First-principles data

α-cristobalite SiO$_2$(101) slab bearing 4.9 single silanols (≡Si-OH) per square nanometer of surface, band of the bend of OH bonded to La (one mode per cell) at the reacting site before the step La-O-H* + Hf(NMe2)4 → La-O-Hf(NMe2)3* + HNMe2 (earlier: LaCp3 binds at O-H and loses Cp as CpH, then H2O replaces the grafted group's Cp with OH, releasing CpH (twice)), in-plane cell area of 1.6 nm² by r²SCAN+rVV10 (remark: other bonds also changed, which the equation doesn't show; less sure, as it couples to atoms that were held) → proportion of the band due to the named motion 67 %